Calculated properties

## ZrTa2SiC2 in No. 186
MACE-MPA-0 (machine-learned potential) results
volume: 13 Å³ per atom

## Tl3Ga3S3Te2Se in No. 157
LDA results
bulk modulus: 28 GPa